First-principles data

According to r2SCAN+rVV10, a sheet of NbSeSI2 [P-1] (1 layer) (remark: doubtful: it includes the strain energy of another functional's geometry) has a formation enthalpy of -0.84 eV per atom.
According to HSE, Sc<sub>8</sub>TiC<sub>6</sub> [P1] (two dopants in close proximity) (remark: doubtful: it includes the strain energy of another functional's geometry) has a defect–defect interaction energy (negative if attractive) of -0.087 eV.
At the GGA-PBEsol level, Sr substituting for La in LaYbS3 [Cmcm] (1 in 6) shows a substitutional energy of 2.04 eV.
At the GGA-PBEsol level, the (001) face of Sr<sub>3</sub>Si<sub>2</sub>As<sub>4</sub> [C2/c] (film thickness 9.3 Å) shows an ionization potential of 4.21 eV.
At the r2SCAN+D3(BJ) level, a neutral vacancy on the N sublattice (next to 4 Ga) in Ga<sub>4</sub>AlN<sub>2</sub>As<sub>3</sub> [R3m] (vs. pure elements, 30 atoms/cell) (remark: doubtful: a reported test of magnetic order or of stability may not show what is said of it) shows a formation energy of 1.19 eV.
According to r²SCAN, Li on the Cu site in 2H-YCuO<sub>2</sub> (1 out of 8) has a substitutional energy of -1.97 eV.
At the r2SCAN+rVV10 level, a neutral vacancy on the O sublattice (next to 3 Bi and 1 Pb) in PbBiO<sub>2</sub>F [P2<sub>1</sub>/m] (vs. pure elements, 30 atoms/cell) shows a formation energy of 3.92 eV.
At the r²SCAN level, the (110) surface of Ca2Pd2Au3 [C2/m] (12.0 Å film) shows a density of electronic states g(E) within roughly 0.2 eV on either side of the Fermi level of 0.308 states/eV per atom.
According to GGA-PBEsol, hafnium oxide [Pbcn] (remark: doubtful) has an orientationally averaged effective hole mass (harmonic average) of 2.938 m0.
According to WC, the (100) surface of TaRhNiZn [I-4m2] (3.9 Å film) has a density of electronic states g(E) within roughly 0.2 eV on either side of the Fermi level of 0.616 states/eV per atom.
According to HSE, a (11-20) film of AuBi2As (about 10 Å thick (on the ordered crystal's own axes), with Ni for the outermost Au) (remark: doubtful) has a density of electronic states g(E) within roughly 0.2 eV on either side of the Fermi level of 0.472 states/eV per atom.
At the r²SCAN level, Hg on the Cd site in Cu<sub>2</sub>CdSiS<sub>2</sub>Se<sub>2</sub> [C2] (1 out of 4) shows a substitutional energy of 1.06 eV.
According to rVV10, the (100) face of BaMg<sub>2</sub>Ge<sub>2</sub> [I4/mmm] (film thickness 9.2 Å) has a specific surface energy of 0.88 J/m².
According to PET-OMat-S (machine-learned potential), CoPdNi<sub>2</sub> [R3m] has a G<sub>Hill</sub> of 80.37 GPa, a Young's modulus (Voigt–Reuss–Hill average) of 211.1 GPa, a C11 of 312.6 GPa, a C12 of 141.8 GPa, a C13 of 113.0 GPa and a C33 of 334.1 GPa.
At the HSE level, Cu<sub>2</sub>CoGeO<sub>5</sub> [C2/m] (remark: doubtful) shows a largest local magnetic moment (spin contribution) of 2.703 μB.
At the optB86b-vdW level, an ultrathin sheet of HfSn<sub>2</sub>S<sub>4</sub>Se<sub>2</sub> [C2/m] (3-layer stack) shows an ionization potential of 6.14 eV.
According to GGA-PBEsol, the (100) face of Hf<sub>2</sub>CrSi<sub>2</sub> [P4/mbm] (film thickness 9.6 Å) has a magnetic moment of 0.34 μB per atom.
According to GGA-PBEsol, the (10-10) surface of FeCo3 [P-3m1] (8.5 Å film) (remark: doubtful) has a specific surface energy of 2.85 J/m².
At the GGA-PBEsol level, BaHg<sub>2</sub>AlGe [C2] shows a density of electronic states g(E) within roughly 0.4 eV on either side of the Fermi level of 0.323 states/eV per atom.
At the HSE level, the (10-10) face of Ca<sub>3</sub>NiIn<sub>3</sub>Ge<sub>2</sub> [P-62m] (film thickness 18.9 Å) shows a calculated energy band gap of 0.00 eV.
At the HSE level, RuCoCu [P-3m1] shows a magnetic moment of 1.07 μB per atom.
At the LDA level, a neutral vacancy on the Si sublattice in Co<sub>3</sub>NiSiGe [Pmn2<sub>1</sub>] (vs. pure elements, 24 atoms/cell) (remark: doubtful: it includes the strain energy of another functional's geometry) shows a formation energy of 3.50 eV.
At the PET-OMAD-S (machine-learned potential) level, a neutral Ru antisite on the Zr site (site 3 of 3) in Zr<sub>5</sub>Ru<sub>6</sub>Al [Immm] (vs. pure elements, 24 atoms/cell) shows a formation energy of 2.94 eV.
At the r²SCAN level, Zn on the Pt site (site 1 of 3) in Ba<sub>2</sub>Pt<sub>4</sub>Ga<sub>3</sub>Sb [C222] (1 out of 12) shows a density of electronic states g(E) within roughly 0.4 eV on either side of the Fermi level of 0.389 states/eV per atom.
At the r²SCAN level, the (110) face of Sr<sub>2</sub>GeN<sub>2</sub> [Cmce] (film thickness 7.3 Å) shows a calculated energy band gap of 0.77 eV.
According to GGA-PBEsol, a neutral Bi-on-Mg antisite in Mg4Bi3 [I-43d] (28-atom cell, Bi-rich) has a formation energy of 0.21 eV.
According to rev-vdW-DF2, a neutral N self-interstitial in GaAl<sub>4</sub>B<sub>3</sub>N<sub>8</sub> [Cm] (vs. pure elements, 48 atoms/cell) (remark: doubtful: it includes the strain energy of another functional's geometry) has a formation energy of 1.99 eV.
At the vdW-DF-C09 level, Ca<sub>3</sub>InN<sub>3</sub> [Cmcm] shows a calculated energy band gap of 0.17 eV.
At the mBEEF level, Ni4Si [I4/m] shows a density of electronic states g(E) within roughly 0.2 eV on either side of the Fermi level of 1.144 states/eV per atom.
According to LDA, the (100) face of CaPtZnAl<sub>2</sub> [I4mm] (film thickness 6.2 Å) has a work function Φ of 3.55 eV.
According to GGA-PBEsol, ordered CaZn<sub>2</sub>Ge<sub>0.5</sub>Si<sub>1.5</sub> [C222] has a density of electronic states g(E) within roughly 0.4 eV on either side of the Fermi level of 0.183 states/eV per atom.
According to HISS, Ge on the Fe site in Cs<sub>4</sub>Fe<sub>2</sub>O<sub>5</sub> [C2/c] (1 out of 8) (remark: not the ground state; doubtful) has a calculated largest energy gap near the Fermi level of 2.399 eV.